We ran r2SCAN on a single oxygen vacancy near the interface between (100)-oriented orthorhombic Hf0.5Zr0.5O2 and the amorphous Al2O3 beneath it (3.4 Å deep in the a-Al2O3 layer measured from interface 1, bonded to 3 Al) (remark: one site in one model; one charge is only metastable; the defect moves or rebonds away from this site; a lower structure may be missing; the same calculation in HSE06 missed its lab check) and found that its defect charge transition energy (+2/+1) above the valence band edge of orthorhombic Hf0.5Zr0.5O2 is 4.55 eV.
When an O vacancy with added NH near the interface of orthorhombic Hf0.5Zr0.5O2(100) on amorphous SiO2 (0.3 Å into the orthorhombic Hf0.5Zr0.5O2 from interface 1) is calculated with HISS (remark: one site in one model; a metastable level in HSE06; a nearby site is lower; a lower state of another sort isn't counted; includes a wider rearrangement of the stack; its depth differs with its charge; the same calculation in HSE06 missed its lab check), the defect charge transition energy (+2/+1) above the valence band edge of orthorhombic Hf0.5Zr0.5O2 is 2.74 eV.